First-principles data

Formula; Symmetry; Case; Theory; Result
ordered Sr0.5Ca0.5O; R-3m; -; revTPSS; E_f -2.87 eV per atom
Mo2AlC; R-3m; lattice fixed to that of Ti2AlC; HSE06; calculated Eg 0.00 eV